{"formula": "tetragonal IrO2", "sg": "P42/mnm", "case": "Mn_Ir, element-rich limits at μi = μi(pure element) or where a vacancy formation energy reaches zero, other compounds neglected", "xc": "r2SCAN", "remark": "not checked against measurements", "solution energy (Ir-rich, Mn from bulk Mn) [eV]": -2.93, "solution energy (O-rich, Mn from bulk Mn) [eV]": -5.79}
{"formula": "hexagonal ZrB2", "sg": "P6/mmm", "case": "Cd_B", "xc": "r2SCAN", "remark": "not checked against measurements; may not be converged with the cell's size", "solution energy (against bulk Cd and bulk B) [eV]": 6.34}
{"formula": "tetragonal WSi2", "sg": "I4/mmm", "case": "Rh_W, element-rich limits at μi = μi(pure element) or where a vacancy formation energy reaches zero, other compounds neglected", "xc": "RPBE on r²SCAN geometries", "remark": "not checked against measurements; may not be converged with the cell's size", "solution energy (W-rich, Rh from bulk Rh) [eV]": 0.75, "solution energy (Si-rich, Rh from bulk Rh) [eV]": -0.16}
{"formula": "an extra Ni atom in amorphous Hf2Si2O5N2", "case": "charge 0, mean over cells' lowest sites", "xc": "r2SCAN", "remark": "not checked against measurements; a learned potential made the glass", "solution energy (against bulk Ni) [eV]": 1.22, "solution energy (against a free Ni atom) [eV]": -3.37}
{"formula": "Ni interstitial in a-Zn2SiO4", "case": "net charge +3, Fermi energy at midgap, cell average over ground-state sites", "xc": "HSE06 on r²SCAN geometries", "remark": "not checked against measurements; a learned potential made the glass", "solution energy (against a free Ni atom) [eV]": -3.02}
{"formula": "cubic RuSi", "sg": "Pm-3m", "case": "Sc_Si", "xc": "RPBE on r²SCAN geometries", "remark": "not checked against measurements", "solution energy (against bulk Sc and bulk Si) [eV]": -0.74}
{"formula": "amorphous phase of MgAl2O4", "case": "one H2 molecule, at the minimum-energy site of one simulation cell, centre 2.45 Å from the closest atom of the guest-free glass, closest contact H···O = 2.28 Å", "xc": "rev-vdW-DF2 on r²SCAN+rVV10 geometries", "remark": "not checked against measurements; a learned potential made the glass", "solution energy (from the free gas, negative if bound) [eV]": 0.18}
{"formula": "TiSi2", "sg": "Cmcm", "case": "Cr on Ti's site, rich limits set by the pure elements or spontaneous vacancies, ignoring other compounds", "xc": "r2SCAN", "remark": "not checked against measurements", "solution energy (Ti-rich, Cr from bulk Cr) [eV]": 1.87, "solution energy (Si-rich, Cr from bulk Cr) [eV]": 0.46}